First-principles data

Q: What does DD-PBE0 on HSE06 geometries give for the Ga_As–Ga_As pair in cubic GaAs (charge -1, spin 1/2, about C1 symmetry, nucleus: As with 4 Ga at 2.45 to 2.47 Å, 3.99 Å from the atom with the most spin) (remark: sensitive to the k-mesh; rough, as it's sensitive to the k-mesh; the isotropic part lacks core polarization)?
A: The isotropic part of the ⁷⁵As hyperfine interaction is 19.8 MHz and the ⁷⁵As anisotropic hyperfine constant b (A∥ = a + 2b) is 16.5 MHz.

Task: estimate the rev-vdW-DF2 result for an adlayer of NO on Rh(100) (1.16 nm² cell) (remark: a forced packing, past saturation).
Answer: ΔE_ads per adsorbate (mean, 14.6 nm^-2, negative = exothermic) -2.09 eV

Q: What does r²SCAN give for a Zn atom (bonded to 4 O; 3.17 Å from the defect) at an O vacancy (charge 0; the missing O was bonded to 2 In and 2 Zn; nearest metals In at 1.6 Å, In at 1.8 Å, Zn at 2.3 Å, Zn at 2.5 Å and Zn at 3.2 Å) in amorphous In-Ga-Zn oxide (In:Ga:Zn = 3:1:1) (remark: not checked against measurements; a learned potential made the glass; includes a lasting rearrangement of the glass; with the core hole its sign may differ)?
A: The initial-state chemical shift of the Zn 1s binding energy from its mean in the defect-free film is 0.67 eV and the initial-state zinc 1s core-electron binding energy minus that of the same atom without the defect is 0.14 eV.

Task: estimate the optB88-vdW//rev-vdW-DF2 result for F on Mo3Si(110), Si-terminated and precovered with 17.7 F adatoms/nm² (simulation cell of 1.35 nm² in the surface plane) (remark: the same calculation in rev-vdW-DF2 missed its lab check on clean surfaces; the surface itself rearranges; the layer rearranges into a higher form than its reference, and a lower one may exist).
Answer: adsorption energy ΔE_ads (exothermic negative) -3.95 eV and shift in adsorption energy vs. the clean surface (positive if weaker) 1.13 eV

Q: What does r2SCAN ΔSCF on r2SCAN+rVV10 geometries give for a surface Zn atom (bonded to 4 O; 1.3 Å below the adsorbate-free surface's top heavy atom; one of 2 alike) beside the adsorbed product of the step O-H* + Ti(OiPr)4 → O-Ti(OiPr)3* + iPrOH on hydroxyl-covered wurtzite-type ZnO(0001) bearing 5.6 bridge-bonded OH groups per square nanometer (surface coverage 0.92 nm⁻²) (remark: its lab check passed, but had no case like this; the slab has an unscreened polarization field; the slab's own field lowers the top's lines by roughly 0.2 eV against the substrate's; its calibration, in a metal, may not carry over; the product may have lower forms)?
A: The binding energy Eb of the zinc 2p3/2 level with respect to the vacuum level of the surface without adsorbates (calibrated to one measured line) is 1024.64 eV.

Task: estimate the GGA-PBEsol result for layered hexagonal (held flat) GaN with Zn on 16.7% of the cation sites and Si on 16.7% of the cation sites (clamped to the wurtzite phase's (0001) plane at 0% biaxial strain, one quasi-random Ga32Zn8Si8N48 cell) (remark: not checked against measurements).
Answer: a 3.153 angstrom and unit-cell dimension along the c axis 5.066 angstrom

Q: What does r2SCAN+rVV10 on rescaled PBEsol geometries give for the crystal surface cut parallel to the (5 -1 1) plane of cubic Pt (Fm-3m) (unreconstructed (100) vicinal) (remark: not checked against measurements)?
A: The surface energy per unit area is 2.35 J/m2.

Task: estimate the HSE06 on r2SCAN geometries result for Au_i at the 90° Shockley partial in cubic Si (Fd-3m) (Burgers vector 1/6⟨112⟩, line along ⟨110⟩, glide plane (111), core structure: glide set, with the double-period reconstruction, one defect per 15.4 Å of line) (remark: the same calculation in r2SCAN missed its lab check).
Answer: defect–dislocation interaction energy at defect charge q = +1, with attraction counted as positive 1.45 eV and defect–dislocation interaction energy at defect charge q = -1, with attraction counted as positive 1.70 eV

Q: What does r2SCAN on HSE06 geometries give for the H_i–Be_Si pair in 4H-SiC (4H polytype, charge 0, spin 1/2, on the quasi-cubic site of Si, about C1 symmetry, nucleus: C with 3 Si at 1.86 to 1.87 Å and 1 Be at 1.93 Å, with the most spin)?
A: The Voronoi spin population of the atom is 0.210 electrons.

Task: estimate the PBEsol on r2SCAN geometries result for Ge impurity in cubic AuAl2 (Fm-3m) (chemical potentials bounded by the elemental phases or spontaneous vacancy formation, competing compounds not considered) (remark: the same calculation in r2SCAN missed its lab check).
Answer: equilibrium activation energy for diffusion by the Al vacancy mechanism, relative to its most stable site (Au-rich limit) 1.97 eV and equilibrium Ea for Al-vacancy-assisted diffusion from the ground-state site, Al-rich 3.42 eV

Q: What does GGA-PBEsol give for a 5-atom Fe cluster on the bare GaN(10-10) surface (lowest-energy structure found, unreacted with the surface) (remark: the same calculation in r2SCAN+rVV10 missed its lab check; the intact adatom is only metastable)?
A: The −E_form per atom of the adsorbed cluster, relative to isolated adatoms (positive = stable) is 1.29 eV.

Task: estimate the rev-vdW-DF2//r2SCAN+rVV10 result for the etch step *NiBr + *Br → NiBr2(g) (the Ni is an adatom, and takes Br from the terrace) on NiAl(110) with 4.3 bromine atoms per square nanometre on the terrace (lateral cell area of 0.92 nm²) (remark: not checked against measurements; the open-shell product is less sure).
Answer: overall energy barrier, desorption included (largest energy rise from any state to any later state) 3.11 eV

Task: estimate the transition-state theory on r2SCAN+rVV10 result for a single Co atom adsorbed on Mo(211) (remark: this method missed its lab check on barriers; functionals disagree on its spin; the slab's magnetism may be an artefact; the prefactor is assumed, and may be tenfold off).
Answer: per-path rate constant for adatom exchange with a surface atom at 25 °C 2.7e-15 s⁻¹, per-path rate constant for adatom exchange with a surface atom at 100 °C 6.8e-10 s⁻¹, per-path rate constant for adatom exchange with a surface atom at 250 °C 0.0010 s⁻¹ and per-path rate constant for adatom exchange with a surface atom at 400 °C 2.7 s⁻¹

Task: estimate the DD-PBE0 on HSE06 geometries result for the Ca_Al–C_N pair in wurtzite AlN (P6_3mc) (charge -1, spin 1/2, about C3v symmetry, nucleus: Al with 3 N at 1.89 to 1.90 Å and 1 C at 1.92 Å, 1.92 Å from the atom with the most spin, mean of 3 alike).
Answer: ²⁷Al CQ -6.03 MHz and Voronoi spin population of the atom 0.008 electrons

Q: What does HSE06 ΔSCF on r2SCAN+rVV10 geometries give for a Ta atom (bonded to 5 F, and to 3 O of the surface) of intact adsorbed TaF5 on bare α-Al2O3(0001) (coverage 0.73 per nm²) (remark: not checked against measurements; less sure, as electrons probably drifted into a level that the hole pulls down; less sure for a transition metal in a compound)?
A: The tantalum 4f7/2 core-electron binding energy shift (ΔCEBE) from Ta bonded to 5 F in gaseous TaF5 is -2.65 eV.

Task: estimate the r2SCAN on r2SCAN+rVV10 geometries result for the reaction Sn-O + H2O → Sn-OH + H-O of one molecule with one Sn-O bond in amorphous SnO2 (at one 1.93 Å bond picked for a low transition state, with the attacked Sn bonded to 5 O, and the leaving O to 2 Sn at an angle of 128° to the bond) (remark: the same calculation in r2SCAN+rVV10 missed its lab check on reaction energies; a learned potential made the glass; other bonds change too; the search is unsure in glasses with a metal; the attacked bond doesn't fully break).
Answer: ΔE_rxn (vs. free molecule + empty glass, negative = favourable) -1.25 eV

Q: What does ωB97M-V/SMD//B3LYP-D4 with 12 explicit outer waters plus a DLPNO-CCSD(T) correction found without them give for the aqueous equilibrium [Cd(C2H7NO)(H2O)4]²⁺ + C2H7NO ⇌ [Cd(C2H7NO)2(H2O)2]²⁺ + 2 H2O (ligand, in any protonation state: ethanolamine) (remark: the same calculation in ωB97M-V/SMD missed its lab check; the method's mean absolute error on like measurements is 2.3 log units)?
A: The log K for binding at 25 °C is 3.7.

Q: What does HSE give for the H_i–F_O pair in α-quartz SiO2 (net magnetization 0 μB (q = +2), 1 μB (q = +1), metastable geometry for q = +1) (remark: one charge is never the lowest (negative U); the pair isn't bound at some charges; such values missed their lab check)?
A: The reorganization energy in charge state +2, from the optimized geometry of charge state +1 is 2.93 eV.

Task: estimate the r2SCAN with a full core hole result for an O atom (neighbours Ga at 1.88 Å (which has 4 O), Zn at 1.94 Å (4 O), Zn at 2.05 Å (4 O), Zn at 2.27 Å (4 O); 2.79 Å from the defect) at an O vacancy (charge +2; the missing O was bonded to 4 Zn; nearest metals Zn at 2.1 Å, Zn at 2.6 Å, Zn at 2.7 Å, Zn at 2.8 Å and Zn at 3.4 Å) in amorphous Ga-Zn oxide (Ga:Zn = 1:5) (remark: such values missed their lab check; a learned potential made the glass).
Answer: shift in the O K-edge absorption threshold with respect to the same atom without the defect -0.23 eV and E_centroid(with defect) − E_centroid(without defect) for the same atom's O K-edge absorption 0.15 eV

Task: estimate the r2SCAN-D4//ωB97X-D3(BJ) result for gaseous MnCp(C2H4)(CO)2 (name: dicarbonyl(cyclopentadienyl)(ethylene)manganese) (remark: not checked against measurements; the double hybrid and the other functionals disagree).
Answer: ionization energy (adiabatic) 7.07 eV and EA_ad (anion is a loosely bound fragment complex) 0.32 eV

Q: What does LAK on r2SCAN geometries give for a Zn atom (bonded to 4 O; 2.35 Å from the defect) at an O vacancy (charge +2; the missing O was bonded to 2 In and 2 Zn; nearest metals In at 2.1 Å, In at 2.2 Å, Zn at 2.4 Å, Zn at 2.7 Å and Zn at 3.3 Å) in In-Zn-O in the amorphous phase (In:Zn at. ratio 1:1) (remark: such values missed their lab check; a learned potential made the glass)?
A: The ⁶⁷Zn C_Q is -20.7 MHz.

Q: What does r²SCAN give for an H atom (neighbours In at 1.83 Å (which has 5 O); nearest O at 2.69 and 2.75 Å) at an O vacancy holding one H (charge 0; as H on metal; the missing O was bonded to 1 In, 1 Ga and 1 Zn; nearest metals Zn at 2.3 Å, Ga at 2.4 Å, In at 2.6 Å, Ga at 2.9 Å and Zn at 3.1 Å) in amorphous indium gallium zinc oxide with an atomic ratio of In:Ga:Zn = 1:4:1 (remark: a learned potential made the glass; this form is never the stable one in HSE06)?
A: The local s spin magnetization inside the PAW sphere is 0.004 electrons.

Task: estimate the r2SCAN-D4/SMD//B3LYP-D4 result for Si nitride Si-N scission by H3PO4 (Si(NH2)2(OH)-NHSiH3 cluster, aqueous phase) (associative pathway, second alternative to the lowest one located, 2 additional explicit waters, etchant concentration 1 mol/L) (remark: this method missed its lab check; rough, as a constrained structure stands in for a saddle; ωB97M-V's Si-N barriers are far below those from measured etch rates).
Answer: Gibbs free energy barrier at 25 °C (largest rise from the reactants or any preceding minimum) 53.2 kJ/mol

Q: What does HSE give for Ag_i in sphalerite-type CdTe?
A: The Ag–Te nearest-neighbour bond length for charge +1 is 2.87 angstrom.

Q: What does GGA-PBEsol give for a-Ru35Ti65 (generated by melt quenching) (remark: one sample is partly crystalline; a learned potential made the glass)?
A: The minimum Ru–Ru nearest-neighbour separation is 2.53 angstrom, the separation of the closest Ru–Ti pair is 2.29 angstrom and the minimum Ti–Ti nearest-neighbour separation is 2.50 angstrom.

Task: estimate the r2SCAN+rVV10 result for a rearranged form of hydroxylated tetragonal SrTiO3(001), SrO-ended, with OH that bridge two Sr and lattice OH, after adsorbing 1.7 HF per nm² (1.21 nm² cell).
Answer: surface-modification-induced change in vacuum level relative to the electrostatic potential at the slab center 0.74 eV

Q: What does r2SCAN-D4//ωB97X-D3(BJ) give for the abstraction RhH(CO)4(g) + O(g) → Rh(CO)4(g) + OH(g) (remark: the same calculation in ωB97M-V missed its lab check on activation energies; a lower saddle may exist)?
A: The ΔH‡ (298 K, triplet path, vs. separated reactants) is -14.0 kJ/mol.

Task: estimate the G0W0@ωB97X-D3(BJ)//ωB97X-D3(BJ) result for gaseous AuI (name: gold monoiodide) (remark: not checked against measurements).
Answer: binding energy of occupied level 1 counted down from the HOMO, degenerate levels counted once 9.2 eV, binding energy of occupied level 2 counted down from the HOMO, degenerate levels counted once 10.3 eV, binding energy of occupied level 3 counted down from the HOMO, degenerate levels counted once 11.8 eV, binding energy of occupied level 4 counted down from the HOMO, degenerate levels counted once 12.4 eV, binding energy of occupied level 5 counted down from the HOMO, degenerate levels counted once 12.9 eV and binding energy of occupied level 6 counted down from the HOMO, degenerate levels counted once 20.6 eV

Task: estimate the r²SCAN result for Co at the (21-31) twin boundary in hcp Ru (substituting for Ru, 3.21 solute atoms per nm²).
Answer: nearest-neighbour Co–Ru spacing (minimum) 2.29 angstrom, net Bader charge of the Co solute atom 0.15 e and segregation-induced normal expansion of the grain boundary, relative to the undecorated boundary -0.08 angstrom

Task: estimate the r²SCAN result for N diffusion along the (10-11)[1-210] symmetric tilt grain boundary in hcp Ti (remark: this method missed its lab check).
Answer: Em(N_i) along [1-210] 2.17 eV and Em(N_i) along [10-1-2] 2.49 eV

Q: What does ωB97M-V/SMD//B3LYP-D4 give for the In-N bond-breaking step in wet etching of InN (modeled by the In(OH)2(H2O)-NHIn(OH)2(H2O) cluster) by liquid water (hydrolysis in pure water, 3 additional explicit water molecules) (remark: this method missed its lab check; the metal has fewer neighbors than in many solids, so may react far more easily than its film; the metal may hold too few waters; ωB97M-V's barriers on metals are below measured ones; forms with a further bridge, which can be much lower, were left out)?
A: The contribution of the gas-phase electronic energy to Δ‡G at T = 25 °C is 31.3 kJ/mol, the continuum solvation contribution to the Gibbs energy of activation at 25 °C is 22.6 kJ/mol, the ZPE contribution to ΔG‡ at 25 °C is -0.7 kJ/mol, the thermal enthalpy term in the activation free energy at 25 °C is -3.4 kJ/mol and the entropic contribution (−TΔS‡) to the Gibbs free energy of activation at 25 °C is 6.5 kJ/mol.

Q: What does HSE give for Cr_i in tetragonal ordered In0.5Al0.5P (P-4m2) (Δμi = 0 for all elements, relative to the elemental phases) (remark: a lower state may be missing; a hybrid suits this metal reservoir poorly; not checked against measurements)?
A: The formation energy ΔEf with the Fermi level at the center of the bandgap is 1.12 eV, the favored charge state for the Fermi level at the gap center is 1 e, the charge-state +2 formation energy (EF at the VB maximum) is -0.20 eV, the charge-state +1 formation energy (EF at the VB maximum) is -0.01 eV and the charge-state 0 formation energy (EF at the VB maximum) is 2.23 eV.